transition-state theory on optB88-vdW//r2SCAN+rVV10 predicts that the reaction [C4H9O3P]H* + HfCp2Me2 → [C4H9O3P]Hf(C5H5)2Me* + CH4 (HfCp2Me2 = bis(cyclopentadienyl)dimethylhafnium) at a full inhibitor layer of butylphosphonic acid (bound by BuPO3H2 + OH* → PC4H10O3* + H2O; 3.4 per nm²), less one molecule per cell, on a-SiO₂ with an OH site density of 4.1 sites/nm² (1.45 nm² cell, gas at 10 Pa) (remark: not checked against measurements; one patch of a glass that a learned potential made; the slab has a lower form; with estimated vibrations) has a log10 of the site-normalised net rate (s⁻¹) at 150 °C, parallel reactions not considered of 3.1, a log10 of the site-normalised net rate (s⁻¹) at 250 °C, parallel reactions not considered of 2.1 and a log10 of the site-normalised net rate (s⁻¹) at 350 °C, parallel reactions not considered of 1.4. PBEsol ΔSCF on r2SCAN geometries gives an Al-on-N antisite (AlN) in aluminum nitride (AlN) (charge +2, atom: Al with 2 N at 2.08 to 2.18 Å and 4 Al at 2.25 to 2.69 Å, part of the defect) (remark: such values missed their lab check, which had only other elements) a ΔE_B(Al 2p) relative to the perfect crystal of 0.39 eV. CCSD(T)//ωB97X-D3(BJ) gives the electron-attachment-induced cleavage of vapor-phase TiF(OH)₃ into neutral Ti(OH)₃ and the atomic fluorine anion (remark: not checked against measurements) a 0 K thermochemical threshold energy of 2.50 eV. HSE06 on r2SCAN+rVV10 geometries gives yttrium-doped ZrO₂ in the polar Pca2_1 phase, Y on 6.25% of cation sites with compensating V_O on 1.56% of O sites (clamped to the polar phase's (111) plane at -1% biaxial strain, in its own lowest orientation, one quasi-random Zr30Y2O63 cell) (remark: not checked against measurements) a HOMO energy relative to the polar Pca2_1 film, anion-aligned of 0.00 eV and a lowest unoccupied level relative to that of the polar Pca21 film, aligned at the anions of 0.00 eV. ωB97M-V/C-PCM//B3LYP-D4 predicts that aqueous-phase scission of the tin–oxygen bond in Sn(OH)₃-OSn(OH)₃ (a molecular model for SnO₂) by HF (no further explicit waters, etchant at 1 mol/L, a path on which the metal first binds the new group) (remark: this method missed its lab check; includes the metal's uptake of water; the metal may hold too few waters; forms with a further bridge, which can be much lower, were left out) has a ΔG(separated reactants → reactant complex) at 25 °C of 3.6 kJ/mol, a relative Gibbs energy of intermediate 1 (bond intact, new group other than H2O on the metal center, 25 °C, separated reactants = 0) of -55.1 kJ/mol, a Gibbs free energy of the second transition state (H transfer) relative to the separated reactants at 25 °C of 11.3 kJ/mol, a ΔG(IM2) relative to isolated reactants (bond unbroken, new metal-bound group other than H₂O, T = 25 °C) of -45.3 kJ/mol, a Gibbs free energy of TS3 (Sn-O bond cleavage) relative to the separated reactants at 25 °C of 2.6 kJ/mol and a product-complex free energy at 25 °C, referenced to the free reactants of 7.5 kJ/mol. TASK predicts that an O vacancy near the interface of monoclinic HfO₂ with its (001) face on amorphous SiO₂ (3.5 Å into the amorphous SiO2 from interface 2, at a site bonded to 2 Si) (remark: one site in one model; a metastable level in HSE06; the same calculation in HSE06 missed its lab check) has a (+1/0) charge transition level above the VBM of monoclinic HfO₂ of 0.65 eV. optB88-vdW//rev-vdW-DF2 predicts that the decomposition of surface-bound SiHCl₃ to surface-bound SiHCl₂ and chlorine adatom on Rh(211) (remark: the same calculation in rev-vdW-DF2 missed its lab check; it probably has a faster way to split; the saddle is mainly another motion than the bond's breaking; further bonds break past the saddle) has an activation energy from the adsorbed reactant of 0.12 eV and an apparent activation barrier, referenced to the gas-phase reactant of -0.84 eV. r2SCAN+rVV10 predicts that the reaction O(surface) + H2S(g) → S(surface) + H2O(g) on previously adsorbate-free noncrystalline HfO₂ surface in which 2.5 oxygen atoms per nm² have been exchanged for sulfur (1.20 nm² cell) (remark: not checked against measurements; a rebuilt layer, which a real surface needn't reach; one patch of a glass that a learned potential made) has a mean ΔE_rxn from zero up to this coverage of -0.16 eV and a mean energy of reaction for raising the coverage from 0.8 per nm² to this value of -0.02 eV. harmonic transition-state theory on RPBE//rev-vdW-DF2 gives the reaction CH3N* → CH3* + N* on Ru/Si-terminated CsCl-type RuSi(110) a log10 of the forward rate coefficient in s⁻¹ at 200 °C of -6.4, a log10 of the forward rate coefficient in s⁻¹ at 300 °C of -3.0, a log10 of the forward rate coefficient in s⁻¹ at 400 °C of -0.5 and a log₁₀(k_−1/s⁻¹), reverse step, per site with θ = 1 for each reacting adsorbate, T = 300 °C of 2.1. PBE0-D3(BJ) on r2SCAN+rVV10 geometries gives one HF molecule in organosilicate glass (SiCOH) with one methyl group to each Si (modelled as Si22C22O33H66) (at one cell's bottleneck, centred 1.59 Å from the nearest atom of the undisturbed glass, closest contact H to H 1.98 Å) (remark: not checked against measurements; the glass is a bond-switching model) an overall permeation barrier along the optimal minimum-energy path (MEP) through the glass, referenced to the isolated gas species of 0.06 eV and an overall diffusion barrier along the optimal minimum-energy path (MEP) through the glass, referenced to the lowest-energy site of 0.50 eV. harmonic transition-state theory on RPBE//rev-vdW-DF2 gives the reaction Al(C2H5)3* → Al(C2H5)2* + C2H5* on Al/Ni-terminated NiAl(110) precovered with 2.1 CH2CHCH2 per nm² (0.94 nm² cell) (remark: only an estimate, as no saddle converged; may be too fast, as any rise to the separated fragments isn't counted) a log10 of the reactive sticking probability at 300 °C, assuming no blocking by the layer of -15.7. r2SCAN-D4//ωB97X-D3(BJ) gives the gas-phase dissociative ionization e⁻ + Ta(NtBu)(NEtMe)2 → Ta(NEtMe)2⁺ (rearranged) + NtBu + 2 e⁻ (remark: not checked against measurements; a ground state's spin is unsure) a 0 K thermochemical threshold energy of 11.18 eV.